Computed values

formula; functional; remark; charge state with the lowest formation energy at midgap EF [e]; largest stable q (signed) [e]; most negative stable charge state [e]
a vacancy of S in free-standing monolayer 2H-MoS2; HSE; -; 0.00; 0.00; -1
W adatom on free-standing monolayer 2H-WTe2; dielectric-dependent range-separated hybrid r2SCAN; a charge is only barely stable; 0.00; 1; -1